Computed values

With TM, we obtain for ordered AlP₀.₅Sb₀.₅ in P3m1 (+3% uniaxial strain along [11-20], other dimensions held) a theoretical minimum direct band gap of 0.282 eV.